DFT results

Within r2SCAN meta-GGA, a neutral Cu vacancy (10-fold site) in LaNiCu2 [R3m] (32-atom cell) is found to have a mean outward NN displacement Δr around the defect of -0.018 Å and a max. displacement of host atoms of 0.249 Å.